[r2SCAN+rVV10] tetragonal Pd2Al (space group I4/mmm, tetragonal): cell volume per atom = 14.2 Å^3/atom
[SevenNet-l3i5 (machine-learned potential)] Pt2AgAuGa4 (space group Pm): cell volume per atom = 17.7 Å^3/atom